First-principles data

Formula, Case, Theory, Remark, Result
OH-terminated m-ZrO2(-111) (4.5 bridging OH nm⁻²), "Cl atom (in Cl3Hf; bonded to Hf, and to Zr of the surface; accepting an H bond from O) of the adsorbed product of the step O-H* + HfCl4 → O-HfCl3* + HCl, coverage 0.75 per nm²", r²SCAN+rVV10, the product may have lower forms, length of the Cl–Hf bond 2.48 angstrom; d(Cl–Zr_surf) 2.86 angstrom; H···acceptor distance of the hydrogen bond accepted from O 2.23 angstrom; height relative to the topmost heavy atom of the surface before adsorption 1.5 angstrom
bare (100)-oriented germanium surface with asymmetric dimers in a primitive (2×2) pattern, "Cl atom (bonded to Hf; one of 3 alike) of intact adsorbed HfCl4, coverage 0.78 per nm²", r²SCAN+rVV10, -, length of the Cl–Hf bond 2.39 angstrom; height relative to the topmost heavy atom of the surface before adsorption 1.1 angstrom